Calculated properties

Crystal  Symmetry  Case  Method  Remark  Result
the reaction Ta(N(CH3)2)5* → Ta(N(CH3)2)4* + N(CH3)2* on Al-terminated Al3Ta(110)  -  -  RPBE//rev-vdW-DF2  -  E_TS relative to the gas-phase reactant 2.07 eV
PF2O adsorbed on Mo(110)  -  -  rev-vdW-DF2  -  adsorbate net charge from Bader charge analysis -0.85 e; adsorption-induced work function change at a coverage of one adsorbate per 1.12 nm² 0.30 eV; largest harmonic frequency of the adsorbed species 828 cm^-1
gas-phase reaction AlI → Al + I  -  -  rev-vdW-DF2//PBE0-D3(BJ)  not checked against measurements  ΔH_298K of reaction 352.6 kJ mol⁻¹
gas-phase reaction SnPhCl3 → SnCl3 + Ph  -  -  r2SCAN-D4//PBE0-D3(BJ)  not checked against measurements  bond dissociation enthalpy, ΔH_298 285.6 kJ mol⁻¹
copper dialuminide  I4/mcm, no. 140  Co_Cu  r2SCAN  -  q_Bader(Co) -3.44 e; μ(Co) 0.0 μB; relaxation volume -3.4 Å3; d_min(Co-Cu) 2.44 Å; d_min(Co-Al) 2.47 Å
an SnS-type monolayer of GeSe  -  at -4% biaxial strain, in a form with no polar shift, on the polar form's lattice  LDA  not checked against measurements  ΔE vs. the polar structure 1.61 meV per 4-atom cell
a-SiO2 (4.1 OH/nm²)  -  (ethylcyclopentadienyl)(pyrrolyl)ruthenium adsorbed, surface cell area 1.45 nm²  optB88-vdW//r2SCAN+rVV10  not checked against measurements; one patch of a glass that a learned potential made; the slab has a lower form  energy change on adsorption of the intact molecule (negative if bound) -1.76 eV
isolated neutral Al–In diatomic system  -  zero of energy at infinitely separated atoms, lowest electronic state obtained  scalar-relativistic CCSD(T)  not checked against measurements  interaction potential at an internuclear distance of 1.1 Å 68.51 eV; interaction potential at an internuclear distance of 1.2 Å 45.04 eV; interaction potential at an internuclear distance of 1.3 Å 30.26 eV; interaction potential at an internuclear distance of 1.4 Å 20.61 eV; interaction potential at an internuclear distance of 1.5 Å 14.05 eV; interaction potential at an internuclear distance of 1.6 Å 9.487 eV
an O vacancy near the interface of Al2O3 on cation-terminated In0.5Ga0.5As(001)  -  5.8 Å into the amorphous Al2O3 from interface 2, the lower cation-terminated (001) face of In0.5Ga0.5As against Al2O3, at a site bonded to 3 Al, Fermi level at the VBM of In0.5Ga0.5As, against O2 molecules  HISS  one site in one model; not converged with the cell's size; not checked against measurements  formation energy of the +1 charge state 5.94 eV
Si(111) surface with Cl termination  -  reaction SiH2(g) + Cl* → SiH2Cl* (insertion in a surface bond) at a surface Si atom, 1.15 nm² supercell  RPBE//r2SCAN+rVV10  not checked against measurements; other bonds change too; the saddle covers only part of the step; the saddle may be that of another motion  reaction barrier starting from an intermediate, E_act 2.35 eV
gas-phase reaction LaMe3 → LaMe2 + Me  -  -  a collision-limit estimate on r2SCAN-D4//PBE0-D3(BJ)  not checked against measurements  upper limit of log10 k∞ (k∞ in s⁻¹) at 200 °C -9.0; upper limit of log10 k∞ (k∞ in s⁻¹) at 300 °C -4.4; upper limit of log10 k∞ (k∞ in s⁻¹) at 400 °C -1.1
β-Si3N4 (0001) surface with NH2 and NH densities of 6.0 and 6.0 nm⁻², respectively  -  reaction N-H* + MoF6 → N-MoF5* + HF (first ligand exchange), 1.50 nm² supercell  transition-state theory on HSE06-D3(BJ)//r2SCAN+rVV10 with a ωB97M-V cluster correction  r2SCAN+rVV10 missed its lab check on barriers; a lower path may exist  base-10 logarithm of the per-site rate (s⁻¹, per free site) of barrier crossing from the gas at 1 Torr and 200 °C -1.8; base-10 logarithm of the per-site rate (s⁻¹, per free site) of barrier crossing from the gas at 1 Torr and 300 °C -1.4; base-10 logarithm of the per-site rate (s⁻¹, per free site) of barrier crossing from the gas at 1 Torr and 400 °C -1.0; log₁₀ of the first-order rate constant for reaction from the adsorbed state, in s⁻¹, at 100 °C -3.7; log₁₀ of the first-order rate constant for reaction from the adsorbed state, in s⁻¹, at 200 °C -0.2; log₁₀ of the first-order rate constant for reaction from the adsorbed state, in s⁻¹, at 300 °C 2.0
Nb4Si5V2  Ibam, no. 72  relaxed using the r2SCAN functional, c the shortest axis and b the longest  r2SCAN with spin–orbit coupling + Boltzmann transport with a constant mean free path  the same calculation in r2SCAN missed its lab check  Hall carrier density at 295 K from the absolute value of the average Hall coefficient 4.35 ×10²² cm⁻³; ratio of Hall mobility to mean free path (in nm) at 295 K 0.696 cm² V⁻¹ s⁻¹
gas-phase protolysis Cu(iPr-amd) + HI → CuI + HiPr-amd  -  HiPr-amd: N,N'-diisopropylacetamidine, iPr-amd: N,N'-diisopropylacetamidinate  collision theory for hard spheres 5 Å across  not checked against measurements; no saddle was found, and the real rate may be far lower; the pair may be trapped as a complex  upper bound on log10(k_∞/cm³ molecule⁻¹ s⁻¹) at 100 °C -9.6; upper bound on log10(k_∞/cm³ molecule⁻¹ s⁻¹) at 200 °C -9.6; upper bound on log10(k_∞/cm³ molecule⁻¹ s⁻¹) at 300 °C -9.5; upper bound on log10(k_∞/cm³ molecule⁻¹ s⁻¹) at 400 °C -9.5
Ru(CH2CHCHCH2)(PhEt) adsorbed on Ru(0001)  -  PhEt: ethylbenzene  detailed balance with unit sticking on r2SCAN+rVV10//rev-vdW-DF2  the same calculation in rev-vdW-DF2 missed its lab check on binding energies  log10(k_des/s⁻¹) at 200 °C -23.7; log10(k_des/s⁻¹) at 300 °C -16.3; log10(k_des/s⁻¹) at 400 °C -11.2
gaseous [ZnFCl]2  -  -  PBE0-D3(BJ)  -  R(Zn-F), central atom-ligand 1.920 Å; R(Zn-Cl), central atom-ligand 2.076 Å; IAO charge on the central Zn 1.47 e; QTAIM charge on the central Zn 1.30 e; internuclear distance between the central atoms 2.918 Å
N on O's site in amorphous In-Ga-Zn oxide (In:Ga:Zn = 3:2:1)  -  at an O site originally bonded to Ga at 1.97 Å, In at 2.12 Å, In at 2.19 Å, In at 2.22 Å  HSE06  a learned potential made the glass; not checked against measurements, and a related check on crystals missed; a single hole may be bound too weakly; one site in one model  effective correlation energy U_eff 0.49 eV
Cu(111) with adsorbed CF3C(O)CC(O)CF(O)O  -  -  RPBE//rev-vdW-DF2  the same calculation in rev-vdW-DF2 missed its lab check  formation energy relative to H2O(g), CH4(g), HF(g) and H2(g) 14.47 eV
clean Ru(0001) vs. β-Si3N4(0001) (6.0 OH/nm², 6.0 NH/nm²)  -  initial uptake of tricarbonyl(1,3-cyclohexadiene)ruthenium with no inhibitor, precursor partial pressure 10 Pa  transition-state theory on rev-vdW-DF2//r2SCAN+rVV10 (no better than guessing on published processes)  this method missed its lab check on sticking probabilities; first steps on ideal surfaces, not a film's selectivity; the limits are for a further step that takes 1 s or no time; the slab has a lower form; this approach missed its lab check on selectivity; uptake on Ru(0001) may be too high  lower bound on log10 of the Ru(0001):hydroxylated Si3N4 uptake-rate ratio at 150 °C 13.9; lower bound on log10 of the Ru(0001):hydroxylated Si3N4 uptake-rate ratio at 250 °C 12.2; lower bound on log10 of the Ru(0001):hydroxylated Si3N4 uptake-rate ratio at 350 °C 11.0; upper limit of log10 of the uptake rate on Ru(0001) over that on hydroxylated Si3N4 at 150 °C 17.8; upper limit of log10 of the uptake rate on Ru(0001) over that on hydroxylated Si3N4 at 250 °C 15.3; upper limit of log10 of the uptake rate on Ru(0001) over that on hydroxylated Si3N4 at 350 °C 13.6
rocksalt-structured Al0.67Sc0.33N with substitutional In at a cation fraction of 4.17%  -  fully relaxed Al30Sc16In2N48 supercell, one special quasi-random structure  HSE06 on r2SCAN+rVV10 geometries  this method missed its lab check  calculated energy band gap (counting any defect levels) 2.65 eV
amorphous mixed oxide of indium, gallium and zinc in the atomic proportions 5:1:6  -  O atom (bonded to 1 In and 2 Zn; 3.63 Å from the defect) at an O vacancy holding one H (charge -1; as H on metal; the missing O was bonded to 4 In; nearest metals In at 1.7 Å, In at 2.2 Å, In at 2.3 Å, In at 2.6 Å and In at 3.7 Å)  LAK on r2SCAN geometries  such values missed their lab check; a learned potential made the glass; it may ionize in a larger cell; metals trap two of the electrons, and in HSE06 such forms are almost never as stable as charge +1  C_Q (e²qQ/h) of ¹⁷O 2.72 MHz
amorphous mixed oxide of indium, gallium and zinc in the atomic proportions 2:1:1  -  In atom (neighbours O at 2.16, 2.17, 2.20, 2.21, 2.28 and 2.29 Å; nearest metal Zn at 3.09 Å; 4.8 Å from the defect) at an O vacancy (charge +1; the missing O was bonded to 1 Ga and 2 Zn; nearest metals Ga at 1.8 Å, Zn at 2.0 Å, Zn at 2.8 Å, Zn at 3.0 Å and Zn at 3.3 Å)  HSE06 on r2SCAN geometries  not checked against measurements; a learned potential made the glass; this method's Ga and In couplings were 30 to 70% too small in two measured radicals; the isotropic part lacks core polarization; this form is never the stable one in HSE06  isotropic hyperfine constant A_iso of ¹¹⁵In 26.7 MHz; ¹¹⁵In hyperfine interaction along the principal axis of weakest coupling 25.1 MHz; principal ¹¹⁵In hyperfine coupling constant of intermediate magnitude 25.4 MHz; largest-magnitude principal value of the ¹¹⁵In hyperfine tensor 29.6 MHz
the gas-phase dissociation BeS → Be + S  -  -  ωB97M-V//ωB97X-D3(BJ)  not checked against measurements  BDE(0 K) 3.31 eV
second transition state in the aqueous cleavage of the Si-O bond of Si(OSiH3)(OH)2-OSiH3 (a cluster model of SiO2) by HF with H3PO4  -  3 further explicit waters, etchant at 1 mol/L, its parts already together, associative path; at this point: H transfer  B3LYP-D4/C-PCM  -  interatomic distance r(Si-O) for the bond to the departing group 1.827 Å; modulus of the imaginary frequency ω_i 501 cm^-1
am-InGaZnO4  -  Zn atom (bonded to 4 O; 2.82 Å from the defect) at interstitial H (charge -1; as a hydroxyl; nearest metals Zn at 2.5 Å, Ga at 2.7 Å, Zn at 2.7 Å, In at 2.8 Å and Zn at 2.8 Å)  r2SCAN  such values missed their lab check; a learned potential made the glass; metals trap two of the electrons, and in HSE06 such forms are almost never as stable as charge +1; includes a lasting rearrangement of the glass  C_Q (e²qQ/h) of ⁶⁷Zn 17.2 MHz; EFG asymmetry parameter η 0.24
[B(OH)F2-OSiH3]⁻ + HF2⁻ reaction (B–O bond cleavage, aqueous, cluster model of borosilicate glass)  -  3 additional explicit water molecules, 1 M etchant, dissociative pathway  ωB97M-V/C-PCM//B3LYP-D4  this method missed its lab check; in ωB97M-V/SMD it lies below a neighboring minimum, so is no barrier from that side; continuum solvation is poor at so high a charge  Gibbs energy of the first transition state relative to the separated reactants (B-O breaks and H transfer, 25 °C) 93.3 kJ/mol
tetragonal (P42/nmc) HfO2 with Si on 6.25% of the cation sites  -  clamped to the polar phase's (111) plane at +1% biaxial strain, in its own lowest orientation, one quasi-random Hf30Si2O64 cell  r2SCAN+rVV10  the tetragonal cell is distorted, and is tetragonal only on average  average Born effective charge of Si 3.81 e; average Born effective charge of Hf 5.20 e; average Born effective charge of O -2.55 e
unsupported 8-cation-layer ZrO2 (111) slab cleaved from the monoclinic P21/c phase  -  4 O removed per 49 Å² of each surface, with 2 F added in place of each  PBEsol on r2SCAN+rVV10 geometries  not checked against measurements  surface energy σ (mean of both faces, relative to the crystal and free HF and H2O at 0 K) -0.74 J/m2; energy above the monoclinic bulk (space group P21/c), with HF and H2O referenced to the free molecules at 0 K -143.6 meV per cation; total-energy change per oxygen atom of the bare film replaced by 2 F, with uptake of HF and release of H2O (exothermic if negative) -1.563 eV; abs. face-to-face vacuum-level offset 0.00 eV
wolfram  Im-3m, no. 229  Cu diffusion by exchange with a vacancy, occupying the W lattice site, associated with a missing W atom  PBEsol on r2SCAN geometries  the same calculation in r2SCAN missed its lab check on differences between solutes  E_a for diffusion, equilibrium c_v 4.99 eV; activation energy of diffusion at a fixed vacancy concentration 1.57 eV
MoCl3 adsorbed on the (110) facet of Mo5Si3 with Si as the terminating layer  -  -  optB88-vdW//rev-vdW-DF2  the same calculation in rev-vdW-DF2 missed its lab check  adsorption energy E_ads (negative = bound) -4.79 eV; formation energy E_f with respect to solid molybdenum and gaseous HCl and H2 -4.00 eV
elemental rhodium  Fm-3m, no. 225  freestanding 1.14 nm thick membrane with (100) surface orientation, made, 6 monolayers  r2SCAN  -  density of states at the Fermi level 1.28 states/(eV atom)
tungsten silicide  I4/mmm, no. 139  freestanding 0.68 nm thick membrane with (110) surface orientation, made, 3 atomic layers thick, [1-10] transport direction, T = 300 K  PBEsol + non-self-consistent spin-orbit coupling on rescaled r2SCAN geometries  not checked against measurements  ballistic-limit G/W 6.53 G₀/nm; Sharvin conductance per unit cross section G_Sh/A 0.743 ×10¹⁵ S/m²; per-area ballistic conductance ratio (G/A)/(G/A)_bulk 5.63; CRTA conductivity divided by the bulk value at identical τ 2.90